Computed values

Calculations on the (100) facet of ordered Ga0.5Al0.5As [Pmn21, No. 31] (6.1 Å film) with PET-MAD-S 1.6 (machine-learned potential) yield a surface energy γ of 0.8 J/m². With DFT (PBE), we obtain for the (10-10) facet of NbAl5 [P6322, No. 182] (13.0 Å film) a surface energy γ of 1.7 J/m². With DFT (PBE), we obtain for the (11-20) facet of TiTaC2 [R-3m, No. 166] (6.2 Å film) (remark: doubtful: it includes the strain energy of another functional's geometry) a surface energy γ of 3.6 J/m². Calculations on the (110) surface of L10 PtZn [P4/mmm] (14.2 Å film) with revPBE (remark: doubtful: it includes the strain energy of another functional's geometry) yield a surface energy γ of 1.5 J/m². Calculations on the (100) facet of ordered Zr0.5Ti0.5O2 [Pmma, No. 51] (5.8 Å film) with RPBE (remark: doubtful: it includes the strain energy of another functional's geometry) yield a surface energy γ of 0.5 J/m². Calculations on the (110) facet of TiNbC2 [P4/mmm, No. 123] (11.0 Å film) with DFT (PBE) (remark: doubtful: it includes the strain energy of another functional's geometry) yield a surface energy γ of 1.4 J/m². Calculations on the (100) facet of TiNiGe2 [Pmn21, No. 31] (3.9 Å film) with optB88-vdW (remark: doubtful: it includes the strain energy of another functional's geometry) yield a surface energy γ of 1.2 J/m². With DFT (PBE), we obtain for the (110) facet of B3 aluminium antimonide (13.2 Å film) a surface energy γ of 0.6 J/m². Calculations on the (010) surface of PtGe2 [Pnnm] (9.3 Å film) with DFT-LDA (remark: doubtful: it includes the strain energy of another functional's geometry) yield a surface energy γ of 1.4 J/m². With DFT (PBE), we obtain for the (110) facet of Ba2AgSb [Fm-3m, No. 225] (11.8 Å film) a surface energy γ of 0.4 J/m². With DFT-LDA, we obtain for the (11-20) facet of AuGaTe2 [P3m1, No. 156] (6.6 Å film) a surface energy γ of 0.3 J/m². With DFT (PBEsol), we obtain for the (110) facet of bcc elemental tantalum (9.3 Å film) a surface energy γ of 2.6 J/m². Measurements on Ta (bcc, Im-3m) find a mean surface energy of 2.8 J/m². Calculations on the (0001) surface of Mn3Pt [P63/mmc] (7.9 Å film) with PET-OMat-S (machine-learned potential) yield a surface energy γ of 2.2 J/m². Calculations on the (110) surface of FeCoNi2B2 [Fmm2] (7.3 Å film) with SevenNet-0 (machine-learned potential) yield a surface energy γ of 2.1 J/m². With DFT (PBE), we obtain for the (0001) surface of β-Ge3N4 [P63/m] (7.7 Å film) (remark: doubtful: it includes the strain energy of another functional's geometry) a surface energy γ of 1.9 J/m². With PBE+U+D3(BJ), we obtain for the (100) facet of Cu3In2AlO6 [C2/m, No. 12] (21.1 Å film) a surface energy γ of 2.1 J/m².